First-principles data

ωB97M-V//ωB97X-D3(BJ) gives the gas-phase dissociative ionization e⁻ + Sn(dmamp) → Sn + dmamp⁺ (rearranged) + 2 e⁻ (dmamp: 1-dimethylamino-2-methyl-2-propoxo) (remark: not checked against measurements; an atom's spin-orbit lowering may be too small) an E$_{th}$ (thermochemical, 0 K) of 8.37 eV.
r2SCAN-D4//ωB97X-D3(BJ) predicts that the gas-phase dissociative electron attachment e⁻ + MnI(CO)5 → MnI(CO)4⁻ + CO (remark: not checked against measurements) has an E$_{th}$ (thermochemical, 0 K) of -1.31 eV.
ωB97M-V//ωB97X-D3(BJ) gives the electron-attachment-induced cleavage of vapor-phase InCl$_2$(NH$_3$) into neutral InCl(NH$_3$) and the atomic chlorine anion (remark: not checked against measurements) an E$_{th}$ (thermochemical, 0 K) of -1.25 eV.
PBE0-D3(BJ)//ωB97X-D3(BJ) gives the gas-phase dissociative electron attachment e⁻ + CrO2HEt → CrO2Et + H⁻ (remark: not checked against measurements; the double hybrid and the other functionals disagree) an E$_{th}$ (thermochemical, 0 K) of 1.44 eV.
ωB97M-V//ωB97X-D3(BJ) predicts that the gas-phase dissociative ionization e⁻ + HfCp(NMe2)2 → HfCp(NMe2)⁺ (rearranged) + NMe2 + 2 e⁻ (remark: not checked against measurements) has an E$_{th}$ (thermochemical, 0 K) of 9.41 eV.
CCSD(T)//ωB97X-D3(BJ) gives the reaction RuCl(NH$_2$)(g) + e⁻ → RuCl⁻(g) + NH$_2$(g) (remark: not checked against measurements) an E$_{th}$ (thermochemical, 0 K) of 1.62 eV.
PBE0-D3(BJ)//ωB97X-D3(BJ) predicts that the gas-phase dissociative electron attachment e⁻ + TaCl4(SMe) → TaCl3(SMe)⁻ + Cl (remark: not checked against measurements) has an E$_{th}$ (thermochemical, 0 K) of 2.13 eV.
PBE0-D3(BJ)//ωB97X-D3(BJ) gives the gas-phase DEA channel CHF$_2$CF$_2$CH$_2$F + e⁻ → CH$_2$FCF$_2$ + CHF$_2$⁻ (parent molecule: 1,1,2,2,3-pentafluoropropane) (remark: not checked against measurements) an E$_{th}$ (thermochemical, 0 K) of 3.23 eV.
ωB97M-V//ωB97X-D3(BJ) gives the gas-phase ion-pair formation e⁻ + Co(MeCp)H → CoH⁺ + MeCp⁻ + e⁻ (remark: not checked against measurements) an E$_{th}$ (thermochemical, 0 K) of 9.58 eV.
PBE0-D3(BJ)//ωB97X-D3(BJ) predicts that the gas-phase DI channel e⁻ + GeCl$_3$Br → 2e⁻ + GeCl$_2$Br⁺ + Cl (remark: not checked against measurements) has an E$_{th}$ (thermochemical, 0 K) of 12.05 eV.
B2GP-PLYP-D3(BJ)//ωB97X-D3(BJ) gives the gas-phase dissociative ionization e⁻ + WOCl4(PMe3) → WCl4(PMe3) + O⁺ + 2 e⁻ (remark: not checked against measurements) an E$_{th}$ (thermochemical, 0 K) of 19.53 eV.
PBE0-D3(BJ)//ωB97X-D3(BJ) gives the gas-phase dissociative electron attachment e⁻ + Hf(NMe2)3(OiPr) → Hf(NMe2)3 + OiPr⁻ (remark: not checked against measurements) an E$_{th}$ (thermochemical, 0 K) of 3.54 eV.
r2SCAN-D4//ωB97X-D3(BJ) gives the gas-phase DI channel e⁻ + CrO(OH) → 2e⁻ + Cr(OH)⁺ + O (remark: not checked against measurements) an E$_{th}$ (thermochemical, 0 K) of 13.46 eV.
B2GP-PLYP-D3(BJ)//ωB97X-D3(BJ) gives the gas-phase DI channel e⁻ + TiCl$_4$(OH$_2$) → 2e⁻ + TiCl$_3$(OH$_2$)⁺ + Cl (remark: not checked against measurements) an E$_{th}$ (thermochemical, 0 K) of 10.78 eV.
r2SCAN-D4//ωB97X-D3(BJ) predicts that the dissociative (e,2e) reaction of gas-phase TiClBr$_2$ leading to neutral TiBr$_2$ and the Cl⁺ ion (remark: not checked against measurements) has an E$_{th}$ (thermochemical, 0 K) of 17.68 eV.
r2SCAN-D4//ωB97X-D3(BJ) gives the dissociative (e,2e) reaction of gas-phase SeO$_2$F$_2$ leading to neutral SeO$_2$F and the F⁺ ion (remark: not checked against measurements) an E$_{th}$ (thermochemical, 0 K) of 20.77 eV.
B2GP-PLYP-D3(BJ)//ωB97X-D3(BJ) predicts that the electron-induced heterolytic cleavage CH$_3$I → CH$_3$⁺ + I⁻ in the gas phase (remark: not checked against measurements) has an E$_{th}$ (thermochemical, 0 K) of 9.14 eV.
r2SCAN-D4//ωB97X-D3(BJ) predicts that the gas-phase dissociative ionization e⁻ + tBuSH → tBu⁺ + SH + 2 e⁻ (parent molecule: tert-butanethiol) (remark: not checked against measurements) has an E$_{th}$ (thermochemical, 0 K) of 9.52 eV.
r2SCAN-D4//ωB97X-D3(BJ) predicts that the gas-phase dissociative electron attachment e⁻ + TaFCl2 → TaCl2⁻ + F (remark: not checked against measurements; a ground state's spin is unsure) has an E$_{th}$ (thermochemical, 0 K) of 5.28 eV.
B2GP-PLYP-D3(BJ)//ωB97X-D3(BJ) predicts that the gas-phase dissociative ionization e⁻ + Rh(MeCp) → Rh⁺ + MeCp + 2 e⁻ (remark: not checked against measurements; an atom's spin-orbit lowering may be too small) has an E$_{th}$ (thermochemical, 0 K) of 10.54 eV.
ωB97M-V//ωB97X-D3(BJ) predicts that dissociative electron attachment to gas-phase SH yielding H⁻ and S (remark: not checked against measurements) has an E$_{th}$ (thermochemical, 0 K) of 2.91 eV.
B2GP-PLYP-D3(BJ)//ωB97X-D3(BJ) predicts that the gas-phase dissociative electron attachment e⁻ + AlF3(NHMe2) → AlF3⁻ + HNMe2 (remark: not checked against measurements) has an E$_{th}$ (thermochemical, 0 K) of 1.03 eV.
B2GP-PLYP-D3(BJ)//ωB97X-D3(BJ) predicts that the gas-phase dissociative ionization e⁻ + MgHEt → MgH⁺ + C2H5 + 2 e⁻ (remark: not checked against measurements) has an E$_{th}$ (thermochemical, 0 K) of 9.31 eV.
r2SCAN-D4//ωB97X-D3(BJ) gives the electron-attachment-induced cleavage of vapor-phase AlH(OH)$_2$ into neutral Al(OH)$_2$ and the atomic hydrogen anion (remark: not checked against measurements) an E$_{th}$ (thermochemical, 0 K) of 2.78 eV.
r2SCAN-D4//ωB97X-D3(BJ) gives the gas-phase dissociative ionization e⁻ + Si(OMe)(OEt) → Si(OEt) + OCH3⁺ (rearranged) + 2 e⁻ (remark: not checked against measurements) an E$_{th}$ (thermochemical, 0 K) of 11.94 eV.
B2GP-PLYP-D3(BJ)//ωB97X-D3(BJ) gives the gas-phase dissociative ionization e⁻ + BMe2(NEt2) → BMe2⁺ + NEt2 + 2 e⁻ (remark: not checked against measurements) an E$_{th}$ (thermochemical, 0 K) of 11.22 eV.
ωB97M-V//ωB97X-D3(BJ) gives the gas-phase ion-pair formation e⁻ + AsOBr → AsO⁺ + Br⁻ + e⁻ (remark: not checked against measurements) an E$_{th}$ (thermochemical, 0 K) of 7.86 eV.
CCSD(T)//ωB97X-D3(BJ) predicts that the reaction BH(NH$_2$)(g) + e⁻ → BH⁻(g) + NH$_2$(g) (remark: not checked against measurements) has an E$_{th}$ (thermochemical, 0 K) of 4.79 eV.
B2GP-PLYP-D3(BJ)//ωB97X-D3(BJ) gives the gas-phase dissociative electron attachment e⁻ + InCl2(NH2) → InCl(NH2)⁻ + Cl (remark: not checked against measurements) an E$_{th}$ (thermochemical, 0 K) of 1.20 eV.
r2SCAN-D4//ωB97X-D3(BJ) gives the electron-induced heterolytic cleavage SnBrI → SnI⁺ + Br⁻ in the gas phase (remark: not checked against measurements) an E$_{th}$ (thermochemical, 0 K) of 7.08 eV.
PBE0-D3(BJ)//ωB97X-D3(BJ) predicts that the gas-phase dissociative ionization e⁻ + Ir(thd)(CO)2 → Ir(thd)(CO)⁺ + CO + 2 e⁻ (thd: 2,2,6,6-tetramethyl-3,5-heptanedionato) (remark: not checked against measurements; includes a large, rough spin-orbit shift) has an E$_{th}$ (thermochemical, 0 K) of 10.36 eV.
B2GP-PLYP-D3(BJ)//ωB97X-D3(BJ) predicts that the gas-phase dissociative electron attachment e⁻ + GaBr3(NCMe) → GaBr3⁻ + MeCN (NCMe: acetonitrile) (remark: not checked against measurements) has an E$_{th}$ (thermochemical, 0 K) of -1.10 eV.